{"formula": "Hg2SeTe", "sg": "P3m1", "xc": "HISS+SOC", "remark": "doubtful: the k-points may have missed a band edge, or a crossing of bands", "calculated min. direct gap [eV]": 0.344}
{"formula": "GaAl3As2Sb2", "sg": "P3m1", "xc": "HSE06", "mean atomic volume [Å³ per atom]": 26.1}